Computed values

According to HSE06 hybrid DFT, Ta2Au (C2/m) has a calculated VBM–CBM gap of 0.00 eV. According to DFT-LDA, Sr2PdLiAs2 (P-6m2) (+1% uniaxial strain along [010]) has an electronic density of states near the Fermi level (within about 0.2 eV) of 0.571 states/eV per atom.